Calculated properties

vacuum-separated ZrO2 (110) slab containing 6 cation planes and constructed from the tetragonal structure (space group P42/nmc), 1 O replaced with 1 NH per face per 26 Å² surface unit cell, indices based on a 3.6 × 3.6 × 5.2 Å unit cell by HSE06 on r2SCAN+rVV10 geometries (remark: not checked against measurements; it may have no barrier to the lower form; sensitive to the arrangement of H; only metastable; the k-mesh can miss a band edge) -> EA (bulk band edge, mean of both faces) 2.17 eV
a free-standing (110) film of 6 cation layers cut from tetragonal (P42/nmc) HfO2, indexed on a 3.6 × 3.6 × 5.2 Å cell, at -3% biaxial strain, bare by one-shot HSE06 on r2SCAN+rVV10 orbitals and geometries (remark: not checked against measurements; it may have no barrier to the lower form; only metastable; the k-mesh can miss a band edge) -> EA (bulk band edge, mean of both faces) 3.04 eV
substrate-free Hf0.5Zr0.5O2 film 5 cation layers thick, cut parallel to the (111) plane of the monoclinic P21/c crystal, alternating Hf and Zr planes, -3% biaxial strain, clean surfaces by one-shot HSE06 on r2SCAN+rVV10 orbitals and geometries (remark: not checked against measurements; the k-mesh can miss a band edge) -> E_vac − E_CBM(bulk) at the surface with the higher vacuum level 2.47 eV, χ (bulk CBM, lower-E_vac side) 2.44 eV